When a Ga dangling bond (backed by two As and one O) with Si in place of the Ga near the interface of Al2O3 on Ga-terminated GaAs(001) (0.5 Å into the GaAs from interface 2, the lower cation-terminated (001) face of GaAs against Al2O3) is calculated with HSE06 (remark: one site in one model; one charge is only metastable; includes a wider rearrangement of the stack; this method missed its lab check), the (0/-1) charge transition level above the VBM of GaAs is 2.39 eV and the (-1/-2) charge transition level above the VBM of GaAs is 1.34 eV.